DFT results

Q: What does DFT-PBEsol give for Mg3Al2O6 (R3m)?
A: The formation energy per atom is -2.8 eV per atom.

Task: estimate the DFT-HSE06 result for HfFeIr2 (P4/mmm) (remark: doubtful: the cell isn't fully relaxed).
Answer: formation energy per atom -0.8 eV per atom

Q: What does DFT-PBEsol give for InYO2 (Pmmm)?
A: The formation energy per atom is -2.1 eV per atom.

Q: What does DFT-PBEsol give for Hg₃Se₄Te₂Zn₃ (Cm)?
A: The formation energy per atom is -0.3 eV per atom.

Q: What does DFT-r2SCAN give for AlCa₈CdZn₆ (Cmmm)?
A: The formation energy per atom is -0.2 eV per atom.

Q: What does r2SCAN+SOC give for Ag₇Cu₃ (C2/m) (remark: doubtful: it includes the strain energy of another functional's geometry)?
A: The formation energy per atom is 0.1 eV per atom.

Task: estimate the RPA@r2SCAN result for FeV₆W (Amm2) (remark: doubtful: it includes the strain energy of another functional's geometry).
Answer: formation energy per atom 0.0 eV per atom

Task: estimate the DFT-PBEsol result for PtPdSi (P4/nmm).
Answer: formation energy per atom -0.7 eV per atom

Task: estimate the SevenNet-l3i5 (machine-learned potential) result for Rb5CuBiP (R3m).
Answer: formation energy per atom -0.2 eV per atom

Task: estimate the PET-OMAD-S (machine-learned potential) result for AsB₂Ga₂N₃ (R3m).
Answer: formation energy per atom -0.3 eV per atom

Task: estimate the DFT-HSE06 result for AgS₂Sc (P3m1).
Answer: formation energy per atom -1.4 eV per atom

Q: What does DFT-HSE06 give for AuF₂Li (R3̄m)?
A: The formation energy per atom is -1.9 eV per atom.

Q: What does PET-OMat-S (machine-learned potential) give for MnNi₃Pt₄ (I4/mmm)?
A: The formation energy per atom is -0.2 eV per atom.

Q: What does DFT-r2SCAN give for C₃Sn₂ (Imm2) (remark: doubtful: it includes the strain energy of another functional's geometry)?
A: The formation energy per atom is 1.2 eV per atom.

Task: estimate the DFT-r2SCAN result for Cu2ZnGa2S5 (Cm) (remark: doubtful: it includes the strain energy of another functional's geometry).
Answer: formation energy per atom -0.8 eV per atom

Task: estimate the RPA@r2SCAN result for Hf4AuZnC2 (P-6m2).
Answer: formation energy per atom -0.6 eV per atom

Task: estimate the PET-OMat-S (machine-learned potential) result for BiCs₄Na₄Sb₃Tl₄ (R3m).
Answer: formation energy per atom -0.3 eV per atom

Q: What does rev-vdW-DF2 give for Ca2Ag2STeF2 (P4mm)?
A: The formation energy per atom is -2.0 eV per atom.

Q: What does optPBE-vdW give for Au2TeS (Cmc21) (remark: doubtful: it relaxed to a cell whose proportions differ from the given one's by over 8%)?
A: The formation energy per atom is 0.0 eV per atom.

Q: What does rVV10 give for CsSe₄TaTl₂ (I4̄2m) (remark: doubtful: it includes the strain energy of another functional's geometry)?
A: The formation energy per atom is -0.8 eV per atom.

Task: estimate the DFT-HSE06 result for AgMoPt (Cmmm).
Answer: formation energy per atom 0.1 eV per atom

Task: estimate the DFT-HSE06 result for ZnIn3AsTe4 (P1) (P1 order with 39% unlike pairs).
Answer: formation energy per atom -0.5 eV per atom

Task: estimate the DFT-PBEsol result for ordered Cs₀.₅Rb₀.₅CaSb (P4mm).
Answer: formation energy per atom -0.8 eV per atom

Q: What does DFT-HSE06 give for Cl₆InW (F4̄3m) (remark: doubtful: it includes the strain energy of another functional's geometry)?
A: The formation energy per atom is -0.8 eV per atom.

Q: What does r2SCAN+rVV10 give for GaMn₂Zn₅ (Pbam)?
A: The formation energy per atom is -0.1 eV per atom.

Task: estimate the DFT-PBEsol result for AlAsGa₅P₅ (P3m1).
Answer: formation energy per atom -0.4 eV per atom

Task: estimate the MS2 result for TaCr2CN2 (P3m1) (remark: doubtful: it includes the strain energy of another functional's geometry).
Answer: formation energy per atom -0.4 eV per atom

Task: estimate the PET-OMat-S (machine-learned potential) result for ordered Ga₂.₅Al₀.₅N₂As (Cm).
Answer: formation energy per atom -0.3 eV per atom

Q: What does DFT-r2SCAN give for BiHf₂SbTi₂ (I4mm)?
A: The formation energy per atom is -0.4 eV per atom.

Q: What does DFT (LDA) give for Co₈Ga₂InTi₂Zn₃ (I4/mmm) (remark: doubtful: it includes the strain energy of another functional's geometry)?
A: The formation energy per atom is -0.3 eV per atom.

Q: What does DFT-HSE06 give for Hf₃N₄Sc₂ (P3̄m1)?
A: The formation energy per atom is -1.8 eV per atom.

Task: estimate the AM05 result for As₂In₄NP (P4̄m2).
Answer: formation energy per atom 0.0 eV per atom